Simulation summary

formula  case  method  remark  reaction energy of the ligand uptake step [eV]
HfF<sub>4</sub>(100) with a single HfF<sub>4</sub> unit added  reaction HfBr* + F* + SiBr4(g) → HfBr2* + SiFBr3(g) at the added Hf atom (originally bonded to 6 F), surface unit cell of 1.52 nm²  ωB97M-V//r2SCAN+rVV10  not checked against measurements  -0.27
InF3(01-12)  reaction In(HCOO)* + F* + HCOOH(g) → In(HCOO)2* + HF(g) at a top In atom (originally bonded to 6 F), 1.17 nm² cell  rev-vdW-DF2//r2SCAN+rVV10  not checked against measurements; a state may be metastable  -0.10
fluorinated α-Al2O3(0001), with 15.3 F per nm²  reaction Al* + F* + Hdmae(g) → Al(dmae)* + HF(g) (dmae = 2-dimethylaminoethoxide) at a top Al atom (originally bonded to 3 O and 3 F), 1.37 nm² cell  HSE06-D3(BJ)//r2SCAN+rVV10  not checked against measurements  -0.03
clean CuO(111) surface  reaction Cu(acac)* + Hacac(g) → Cu(acac)2* + H* (on O) at a top Cu atom (originally bonded to 3 O), surface unit cell of 1.39 nm²  r2SCAN+rVV10  not checked against measurements; a state may be metastable; crowded by its periodic images; r2SCAN+rVV10 distorts this crystal's cell  -1.10
NiF<sub>2</sub>(110) surface  reaction Ni(CH3)* + F* + CH4(g) → Ni(CH3)2* + HF(g) at a top Ni atom (originally bonded to 5 F), surface unit cell of 1.20 nm²  RPBE//r2SCAN+rVV10  not checked against measurements; includes a rearrangement of the surface  1.52
m-ZrO<sub>2</sub>(-111) fluorinated to 18.0 F per nm²  reaction ZrBr2* + F* + SiBr4(g) → ZrBr3* + SiFBr3(g) at a top Zr atom (originally bonded to already come out onto the surface, 6.4 Å from its site, and has 6 F), for a reconstructed variant of the surface, lateral cell area 1.33 nm²  RPBE//r2SCAN+rVV10  not checked against measurements; a state may be metastable; the surface has many rebuilt forms, and lower ones may exist; the surface is metastable, as it has a lower form  -0.11
five-coordinate site of α-AlF<sub>3</sub>(01-12)  reaction Al* + THF(g) → Al(THF)* at a top Al atom (originally bonded to 5 F), surface unit cell of 1.92 nm²  r2SCAN+rVV10  not checked against measurements  -2.10
bare wurtzite ZnO(10-10)  reaction ZnCl2(CH3CN)* + CH3CN(g) → ZnCl2(CH3CN)2* at a top Zn atom (originally bonded to 3 O), 1.34 nm² cell  rev-vdW-DF2//r2SCAN+rVV10  not checked against measurements; a state may be metastable  -0.41
F-covered amorphous SiO<sub>2</sub> (4.1 F atoms/nm²)  reaction Si* + F* + SiI4(g) → SiI* + SiFI3(g) at a top Si atom (originally bonded to 3 O and 1 F), surface unit cell of 1.45 nm²  HSE06-D3(BJ)//r2SCAN+rVV10  not checked against measurements; one patch of a glass that a learned potential made  0.25
NiCl2(10-14)  reaction Ni* + Cl* + H2(g) → NiH* + HCl(g) at a top Ni atom (originally bonded to 5 Cl), 1.44 nm² cell  rev-vdW-DF2//r2SCAN+rVV10  not checked against measurements; a state may be metastable  1.47
β-ZrF<sub>4</sub>(100) surface  reaction Zr* + F* + SiBr4(g) → ZrBr* + SiFBr3(g) at a top Zr atom (originally bonded to 6 F), surface unit cell of 1.54 nm²  ωB97M-V//r2SCAN+rVV10  not checked against measurements  -0.26
CuCl2(001)  reaction Cu* + Cl* + CH4(g) → Cu(CH3)* + HCl(g) at a top Cu atom (originally bonded to 4 Cl), 1.67 nm² cell  RPBE//r2SCAN+rVV10  not checked against measurements; a lower magnetic state may exist; a state may be metastable; an electron also moves, which the equation doesn't show; its electronic state is in doubt  1.31
β-ZrF<sub>4</sub>(100) bearing one additional ZrF<sub>4</sub> unit  reaction Zr(acac)* + F* + Sn(acac)2(g) → Zr(acac)2* + SnF(acac)(g) at the added Zr atom (originally bonded to 6 F), surface unit cell of 1.54 nm²  RPBE//r2SCAN+rVV10  not checked against measurements  -0.47
sixfold-coordinated site on GaF<sub>3</sub>(01-12)  reaction GaCl2* + F* + HCl(g) → GaCl3* + HF(g) at a top Ga atom (originally bonded to 6 F), surface unit cell of 2.01 nm²  rev-vdW-DF2//r2SCAN+rVV10  not checked against measurements; a state may be metastable  0.50
bare anatase TiO<sub>2</sub>(101) surface  reaction Ti* + HCOOH(g) → Ti(HCOO)* + H* (on O) at a top Ti atom (originally bonded to 5 O), surface unit cell of 1.55 nm²  RPBE//r2SCAN+rVV10  not checked against measurements  -0.27
amorphous AlOF  reaction AlH2* + F* + H2(g) → AlH3* + HF(g) at a top Al atom (originally bonded to 4 F and 2 O), in a rebuilt form of the surface, 1.39 nm² cell  ωB97M-V//r2SCAN+rVV10  not checked against measurements; a state may be metastable; one site of one small amorphous model  3.43